Calculated properties

[transition-state theory on HSE06-D3(BJ)//r2SCAN+rVV10] amorphous SiO2 with 4.1 F per nm², etch step (*O)SiF3 + CF2(g) → SiF3-CF2-*O (CF2 inserting into the Si-O back bond; once the site has reacted with 2 HF), at a site with one Si that starts bonded to F at 1.56, F at 1.57, F at 1.57 and O at 1.60 Å, whose 1.60 Å bond breaks, 1.45 nm² cell (remark: r2SCAN+rVV10 missed its lab check on barriers; one patch of a glass that a learned potential made; one site of one small amorphous model; the surface is metastable, as it has a lower form): log₁₀[r(1 Torr, 25 °C)/s⁻¹] for reaction from the gas phase (r per free site) = -13.4, log₁₀[r(1 Torr, 250 °C)/s⁻¹] for reaction from the gas phase (r per free site) = -7.8, log₁₀[r(1 Torr, 600 °C)/s⁻¹] for reaction from the gas phase (r per free site) = -4.7, log₁₀ of the surface reaction rate constant k (s⁻¹) from the adsorbed state at 25 °C = -6.8, log₁₀ of the surface reaction rate constant k (s⁻¹) from the adsorbed state at 250 °C = 0.0